Simulation summary

| Crystal | Symmetry | System | Method | Remark | Result |
|---|---|---|---|---|---|
| N6ScY5 | C2/m | indium replacing yttrium (InY) (site 3 of 3), 1 in 15 | OFR2 | doubtful: it includes the strain energy of another functional's geometry | substitution energy E_sub 4.00 eV |
| ordered Ba0.5Ca0.5AgZn | P-3m1 | - | DFT-LDA | doubtful: it includes the strain energy of another functional's geometry | E_f -0.25 eV per atom |
| ordered Sc0.75In0.25N | I4/mmm | - | DFT (r2SCAN) | - | lattice parameter a 4.547 Å; lattice parameter c 9.123 Å; volumetric mass density 5.382 g cm⁻³; average nearest-neighbour interatomic distance 2.248 Å; minimum distance between any two atoms 2.203 Å |
| RhPt5In2 | Pbam | - | hybrid DFT (HSE06) | - | mean density of states in a window of roughly ±0.4 eV centred on E_F 0.592 states/eV per atom |
| O10SrV4 | P-1 | - | SCAN+rVV10 | doubtful: it includes the strain energy of another functional's geometry | E_f -2.85 eV per atom |
| AuFeSc2 | P4/mmm | neutral scandium vacancy (VSc), 32-atom cell | DFT (r2SCAN) | - | average outward relaxation of the first-neighbor shell around the defect -0.026 Å; max. displacement of host atoms 0.340 Å |
| Fe4WZn | F-43m | gold replacing iron (AuFe), 1 in 16 | DFT (r2SCAN) | - | lattice parameter a 6.773 Å; mean distance between the dopant and its 6 nearest neighbours 2.495 Å; relative change in volume per atom 3.671 % |
| ordered In0.25Al0.75Sb | Cm | (0 1 0) surface plane, 4.4 Å film | hybrid DFT (HSE06) | - | calculated minimum direct energy gap 2.091 eV |
| ordered Ta0.5Nb0.5W | P4/mmm | titanium replacing tantalum (TiTa), 1 in 8 | PET-OMAD-S (machine-learned potential) | - | substitution energy E_sub 0.30 eV |
| AgAu3Hg4S4 | P-1 | - | DFT (PBEsol) | doubtful | unit-cell parameter b 6.935 Å; lattice parameter c 7.200 Å |
| In2LuNi | Cmcm | - | hybrid DFT (HSE06) | - | mean density of states in a window of roughly ±0.4 eV centred on E_F 0.310 states/eV per atom; highest phonon frequency at q = 0 for the cell used in the calculation 200.5 1/cm |
| IrRh7 | Fm-3m | neutral iridium vacancy (VIr), 32-atom cell | r2SCAN+D3(BJ) | - | mean density of states in a window of roughly ±0.4 eV centred on E_F 1.236 states/eV per atom |
| Pd7Ni5 | C2/m | (100) surface, 16.3 Å film | DFT (r2SCAN) | - | average nearest-neighbour interatomic distance 2.551 Å; slab thickness between the outermost nuclei 14.82 Å; minimum distance between any two atoms 2.511 Å |
| ScHfP2 | R-3m | (10-10) surface, 6.4 Å film | MS0 | - | work function φ 4.03 eV |
| K2HN3C3O3 | Cmcm | neutral H interstitial, 24-atom cell, from the pure elements | PBEsol+D3 | doubtful: it includes the strain energy of another functional's geometry | E_f 1.62 eV |
| Al4Cu3 | R-3m | (11-20) surface plane, 4.2 Å film | optB88-vdW | doubtful | mean density of states in a window of roughly ±0.2 eV centred on E_F 0.522 states/eV per atom |
| Cu2Mg3Rh | P4/mmm | - | DFT (PBEsol) | - | softest optical mode frequency at q = 0 (negative if unstable) 106.1 1/cm |
| Pd3NiSb8 | R-3 | (0001) surface, 7.4 Å film | DFT-LDA | - | work function φ 4.75 eV |
| BaYF5 | C2/c | Se substituting for F (2-fold site), 1 in 20 | AM05 | - | calculated maximum bandgap in the neighbourhood of the Fermi energy 4.283 eV; calculated occupied-unoccupied gap 0.420 eV |
| Pd2Ta | I4/mmm | (0 0 1) surface plane, 4.2 Å film | DFT (r2SCAN) | - | work function φ 4.96 eV |
| Br5InK4 | I4/m | (0 0 1) surface plane, 6.5 Å film | DFT (PBEsol) | - | calculated minimum direct energy gap 3.724 eV |
| V2CoNi2Si4 | I4mm | (100) surface, 5.7 Å film | DFT (PBEsol) | - | surface energy per unit area 1.91 J m-2 |
| AuBiMgTe3 | P21/m | - | SevenNet-0 (machine-learned potential) | - | volume 30.8 Å3/atom |
| PtSe4Te | P-1 | freestanding sheet, 2 layers | rVV10 | - | EA 4.84 eV |
| Hf2Se8SnV | P2/m | freestanding sheet, 1 layer | rVV10 | not the ground state | mean density of states in a window of roughly ±0.2 eV centred on E_F 0.376 states/eV per atom; near-E_F spin polarization 49.22 %; maximum local spin moment 1.004 Bohr magnetons |
| F6Fr2RhTl | Fm-3m | (1 1 0) surface plane, 6.5 Å film | r2SCAN+SOC | - | surface energy per unit area 0.25 J m-2 |
| Y3BiO4Se2 | Amm2 | - | DFT-LDA | - | m_e* 0.93 m_0 |
| MoN4Nb2Zr | P3m1 | (11-20) surface plane, 7.5 Å film | hybrid DFT (HSE06) | - | mean density of states in a window of roughly ±0.2 eV centred on E_F 0.260 states/eV per atom |
| B3W4 | C2/m | (1 1 0) surface plane, 11.8 Å film | DFT (PBEsol) | - | work function φ 4.10 eV |
| ordered In0.5Ga0.5P0.5As0.5 | Pmm2 | (0 1 0) surface plane, 18.3 Å film | PET-OMAD-S (machine-learned potential) | - | surface energy per unit area 0.64 J m-2 |
| MgScY2 | P4mm | (1 1 0) surface plane, 7.4 Å film | DFT (r2SCAN) | - | mean density of states in a window of roughly ±0.2 eV centred on E_F 1.944 states/eV per atom |
| CrFe2Ni5 | I4/mmm | - | TM | - | magnetic moment 1.13 Bohr magnetons per atom |